Calculated properties

| Crystal | Space group | Case | Method | Remark | Smallest-magnitude principal value of the ¹⁷O hyperfine tensor [MHz] | ¹⁷O HFC principal value A_ii (second largest in magnitude) [MHz] | Principal component of A(¹⁷O) with the largest absolute value [MHz] | Core-polarization contribution to the ¹⁷O isotropic hyperfine coupling constant [MHz] |
|---|---|---|---|---|---|---|---|---|
| corundum (aluminum oxide) | - | oxygen–gallium complex (O_i–Ga_Al), charge -1, spin 1/2, about C1 symmetry, nucleus: O with 3 Al at 1.85 to 2.05 Å and 1 O at 1.86 Å, part of the defect, 1.86 Å from the atom with the most spin | HSE06 | this charge is never the stable one | 9.98 | 10.4 | -227 | 66.7 |
| ferroelectric orthorhombic hafnia | - | lanthanum–fluorine complex (La_Hf–F_O), charge +1, spin 1/2, on the O site with 3 Hf at a mean 2.10 Å, about C1 symmetry, nucleus: O with 1 O at 2.07 Å and 4 Hf at 2.19 to 2.33 Å, 2.07 Å from the atom with the most spin | HSE06 | a lower, rearranged state exists; the electron may be partly the host's own | -5.75 | -6.19 | -205 | 56.6 |
| HZO (HfZrO4) | Pc | silicon–carbon complex (Si_Hf–C_O), polar orthorhombic phase, Hf and Zr in alternate (001) planes, charge -1, spin 1/2, on the O site with 2 Hf and 2 Zr at a mean 2.19 Å, about C1 symmetry, nucleus: O with 1 Si at 1.68 Å and 2 Zr at 2.07 to 2.27 Å, 2.64 Å from the atom with the most spin | HSE06 | this charge is never the stable one | -8.54 | -8.72 | -23.1 | 3.61 |
| β-gallium(III) oxide | C2/m | oxygen-site bromine (Br_O), charge +2, spin 1/2, on the O site with 3 Ga at a mean 1.91 Å, about C1 symmetry, nucleus: O with 3 Ga at 1.85 to 1.92 Å, 2.82 Å from the atom with the most spin | HSE06 | this charge is never the stable one | -1.24 | -1.48 | -16.7 | 4.00 |
| rock-salt magnesia | - | magnesium-site gold (Au_Mg), charge +2, spin 1/2, about D4h symmetry, nucleus: O with 1 Au at 2.02 Å and 5 Mg at 2.15 to 2.26 Å, 2.02 Å from the atom with the most spin, mean of 4 alike | HSE06 | - | -2.64 | -2.91 | -18.6 | 3.69 |
| monoclinic zirconium dioxide | P21/c | oxygen-site sulfur (S_O), charge +3, spin 1/2, on the O site with 3 Zr at a mean 2.09 Å, about C1 symmetry, nucleus: O with 4 Zr at 2.12 to 2.31 Å, 2.89 Å from the atom with the most spin | HSE06 | this charge is never the stable one | -2.11 | -2.16 | -13.5 | 2.97 |
| HfSiO4 | I41/amd | Sn on Hf's site, charge -1, spin 1/2, about D2d symmetry, nucleus: O with 1 Si at 1.62 Å and 2 Hf at 2.08 to 2.32 Å, 4.59 Å from the atom with the most spin, mean of 4 alike | HSE06 | this charge is never the stable one | -8.08 | -8.15 | -12.0 | 0.84 |
| rutile (titania) | - | gallium–aluminum complex (Ga_Ti–Al_Ti), charge -1, spin 1/2, about C1 symmetry, nucleus: O with 3 Ti at 1.94 to 1.98 Å, 2.73 Å from the atom with the most spin, mean of 2 alike | HSE06 | this charge is never the stable one | 0.31 | 0.41 | -9.53 | 2.58 |
| tetragonal SrTiO3 | I4/mcm | Ru on Ti's site, charge +1, spin 3/2, about C1 symmetry, nucleus: O with 1 Ru at 1.95 Å, 1 Ti at 1.98 Å and 2 Sr at 2.68 to 2.69 Å, 1.95 Å from the atom with the most spin | HSE06 | some of the distortion may be the host's own | 4.79 | -5.35 | -5.45 | 4.59 |
| zircon (ZrSiO4) | - | hydrogen–aluminum complex (H_i–Al_Si), charge -1, spin 1/2, about C1 symmetry, nucleus: O with 1 Si at 1.60 Å and 2 Zr at 2.19 to 2.20 Å, 2.19 Å from the atom with the most spin | HSE06 | this charge is never the stable one | 1.32 | 7.38 | 7.83 | 0.80 |
| argutite (germania) | - | germanium-site arsenic (As_Ge), charge 0, spin 1/2, about D2h symmetry, nucleus: O with 3 Ge at 1.88 to 1.89 Å, 4.35 Å from the atom with the most spin, mean of 2 alike | HSE06 | this charge is never the stable one | -16.8 | -16.9 | -22.0 | 0.99 |